CH$_{2}$NCCH on η2-CuAl(001), Al/Cu termination, axes chosen so that b < c < a
functional: rev-vdW-DF2
remark: this method missed its lab check on binding energies
harmonic free energy of adsorption at 10 Pa (200 °C): -2.03 eV
harmonic free energy of adsorption at 10 Pa (300 °C): -1.73 eV
harmonic free energy of adsorption at 10 Pa (400 °C): -1.44 eV